Within TASK, a Si dangling bond (backed by three Si, a centre of the Pb family) with N in place of the Si near the interface of Si0.75Ge0.25(110)/SiO2 interface with Si0.75Ge0.25 pseudomorphically strained to Si (located in Si0.75Ge0.25, interface 2 at a distance of 0.8 Å) (remark: one site in one model; shallow levels aren't counted) is found to have a lowest-energy charge state over the entire Si0.75Ge0.25 bandgap of 0.00 e.
In on Si's site with added H near the interface of HfO2/SiO2 on Si0.75Ge0.25(001) strained to Si (interface 1 (upper (001) face of Si0.75Ge0.25 under SiO2), 3.0 Å into Si0.75Ge0.25) was studied in r2SCAN (remark: one site in one model; shallow levels aren't counted), where its lowest-energy charge state over the entire Si0.75Ge0.25 bandgap equals 0.00 e.